Simulation summary

Calculations on an antiparallel bilayer of CdCl2 on GaSe in AbbA CbA stacking (sites lettered from the bottom, anions in capitals, strained to a common lattice) with rev-vdW-DF2 (remark: not checked against measurements; sensitive to the choice of valence shells) yield a ΔE_stack w.r.t. AbbA BaC of -1.52 meV per unit cell and a spacing of the atomic planes bounding the van der Waals gap of 3.093 Å. With PBEsol on HSE06 geometries, we obtain for substitutional Te on the O site in quartz (SiO2) (P3221) (charge +1, spin 1/2, about C1 symmetry, nucleus: Te with 2 Si at 2.45 to 2.47 Å, part of the defect and with the most spin) a N↑ − N↓ in the atom's Voronoi cell of 0.708 electrons. With r2SCAN+rVV10, we obtain for the reaction 1/2 I2(g) → I(surface) on initially unpassivated rhodium (111) surface with iodine adsorbed to an areal density of 4.0 atoms/nm² (0.75 nm² cell) (remark: this method missed its lab check; r2SCAN+rVV10's magnetism here may be an artefact) a mean reaction energy between zero coverage and this coverage of -2.48 eV and a mean reaction energy between 1.3 nm⁻² and this coverage of -2.46 eV. Calculations on an O atom (bonded to 2 In and 1 Ga; 1.64 Å from the defect) at interstitial H (charge +1; as a hydroxyl; nearest metals Ga at 2.3 Å, In at 2.4 Å, Ga at 2.6 Å, In at 3.0 Å and In at 3.4 Å) in amorphous In-Ga oxide (In:Ga = 2:1) with HSE06 on r2SCAN geometries (remark: such values missed their lab check; a learned potential made the glass; the sign means little, as η is near 1) yield a ¹⁷O C_Q of 2.50 MHz. Calculations on antipolar orthorhombic Pbca Hf0.5Zr0.5O2 with a scandium cation fraction of 12.5% and a compensating oxygen-vacancy concentration of 3.12% of O sites (clamped to the polar phase's (001) plane at +2% biaxial strain, in its own lowest orientation, one quasi-random Hf14Zr14Sc4O62 cell) with r2SCAN+rVV10 yield an average effective coordination number of Sc of 6.3, an average first-shell bond length of Sc of 2.153 Å, an average effective coordination number of Hf of 6.7, an average first-shell bond length of Hf of 2.138 Å, an average effective coordination number of Zr of 6.5 and an average first-shell bond length of Zr of 2.145 Å. Calculations on a SnS-type PbGeSSe monolayer with Ge and Se on top and Pb and S on the bottom (uniform polarization reversal at fixed lattice) with DFT (LDA) (remark: not checked against measurements) yield a FE switching barrier height of 13.86 meV per 4-atom cell. Calculations on the band of the rock of CH2 bonded to C and N (mixed with the rock of CH3 bonded to C; 6 modes per cell) at the reacting site after the step Si-H* + Hf(NEt2)4 → Si-Hf(NEt2)3* + HNEt2 on Si(100)-(2×1), with one H on each dimer atom (1.2 nm² cell) with rev-vdW-DF2 (remark: the product may have lower forms) yield an intensity-weighted mean harmonic frequency of 770 1/cm. Calculations on a bilayer of α-In2Se3-type Al2Te3 (fourfold side down) in AbBcA BcCaB stacking (sites lettered from the bottom, anions in capitals) with r2SCAN+rVV10 (remark: not checked against measurements; rough, as the gap is nearly or fully closed) yield an out-of-plane potential difference (top minus bottom, in vacuum) of -2534.8 mV and an electron transfer from the bottom layer to the top layer of -6.58 ×10¹² cm⁻².